Simulation summary

## reaction Mo(EtCp)* + O* → Mo(cyclo[C(CH2CH2)CHCHCHCH])* + OH* on Mo(110)
rev-vdW-DF2 results
remark: this method missed its lab check
E$_a$ relative to separately adsorbed reactants: 1.90 eV

## reaction Ru(Me-amd)2(CO)2* + O* → Ru(Me-amd)(CO)2* + CH3NC(CH3)(O)NCH3* on Ru(10-15), Me-amd: N,N'-dimethylacetamidinate
rev-vdW-DF2 results
remark: this method missed its lab check; a much lower path may exist; only an estimate, as no saddle converged; further bonds break past the saddle
E$_a$ relative to separately adsorbed reactants: 2.60 eV

## the reaction acac* + CH3OH* → Hacac* + CH3O* on Rh(211), Hacac: acetylacetone (enol), acac: acetylacetonate
rev-vdW-DF2 results
remark: this method missed its lab check
E$_a$ relative to separately adsorbed reactants: 0.34 eV

## the reaction CH2CH* + O* → CH2C* + OH* on Ir(211)
r2SCAN+rVV10//rev-vdW-DF2 results
remark: the same calculation in rev-vdW-DF2 missed its lab check
E$_a$ relative to separately adsorbed reactants: 1.73 eV